First-principles data

## HfSnO4 (P2/c), (111) surface
r²SCAN results
γ_surf: 1.47 J/m2